Simulation summary

Q: What does r2SCAN+rVV10 give for the neutral point defect V(Te) in Cu2LiTaTe4 [P-42m] (Te-rich)?
A: The defect formation energy is 3.5 eV.

Task: estimate the DFT (r2SCAN) result for the neutral point defect V(In) in In2LaPt [Cmcm] (In-rich).
Answer: defect formation energy 1.6 eV